Simulation summary

| Compound | Symmetry | System | Method | Result |
|---|---|---|---|---|
| YScC | P21/m | - | r2SCAN+rVV10 | μ_Sc 0.04 μB |
| monoclinic AsCd₂Ge₂P₃ | C2 | (100) facet, terminated by half a plane of AsP over CdGe, from the bulk band edges | DFT-r2SCAN | electron affinity χ 4.38 eV |